DFT results

When WNb₆Ta in Amm2, no. 38 is calculated with r2SCAN, the ε_2^inter(3 eV) is 20 and the ε_2^inter(5 eV) is 24.

We ran r2SCAN on Y3PtCu3 in Imm2 and found that its ε_2^inter(0.5 eV) is 76, its ε_2^inter(0.75 eV) is 50, its ε_2^inter(1 eV) is 46, its ε_2^inter(1.25 eV) is 33, its ε_2^inter(1.5 eV) is 20 and its ε_2^inter(2 eV) is 9.9.

When LaGeF in Cmcm, no. 63 is calculated with r2SCAN, the ε_2^inter(0.5 eV) is 3.7, the ε_2^inter(0.75 eV) is 2.0, the ε_2^inter(1 eV) is 7.5, the ε_2^inter(1.25 eV) is 8.6, the ε_2^inter(1.5 eV) is 8.1 and the ε_2^inter(2 eV) is 13.

When Y2NiPt3Ga2 in P3m1 is calculated with r2SCAN, the ε_2^inter(0.5 eV) is 89, the ε_2^inter(0.75 eV) is 48, the ε_2^inter(1 eV) is 31, the ε_2^inter(1.25 eV) is 22, the ε_2^inter(1.5 eV) is 17 and the ε_2^inter(2 eV) is 13.

We ran r2SCAN+rVV10 on La₃PSe₂ in C2/m, no. 12 and found that its ε_2^inter(3 eV) is 4.2 and its ε_2^inter(5 eV) is 6.5.

When eta-Zn₂Ti₄N is calculated with r2SCAN, the ε_2^inter(3 eV) is 13 and the ε_2^inter(5 eV) is 7.5.

We ran r2SCAN on Hf2SeS2 in Immm and found that its ε_2^inter(3 eV) is 7.3 and its ε_2^inter(5 eV) is 6.7.

When Sn₃In₃Au₃Pd in P3m1, no. 156 is calculated with r2SCAN, the ε_2^inter(3 eV) is 8.6 and the ε_2^inter(5 eV) is 4.4.

We ran r2SCAN on InPtZr in P-62c, no. 190 and found that its ε_2^inter(0.5 eV) is 26, its ε_2^inter(0.75 eV) is 23, its ε_2^inter(1 eV) is 26, its ε_2^inter(1.25 eV) is 29, its ε_2^inter(1.5 eV) is 26 and its ε_2^inter(2 eV) is 31.

When InMgSc₆ in P4/mmm, no. 123 is calculated with r2SCAN, the ε_2^inter(3 eV) is 9.7 and the ε_2^inter(5 eV) is 6.1.

When MgSr₄Ba in P4/mmm, no. 123 is calculated with r2SCAN, the ε_2^inter(3 eV) is 3.7 and the ε_2^inter(5 eV) is 1.6.

We ran r2SCAN on In₂Zn₉Y in R-3m, no. 166 and found that its ε_2^inter(0.5 eV) is 156, its ε_2^inter(0.75 eV) is 119, its ε_2^inter(1 eV) is 76, its ε_2^inter(1.25 eV) is 52, its ε_2^inter(1.5 eV) is 46 and its ε_2^inter(2 eV) is 32.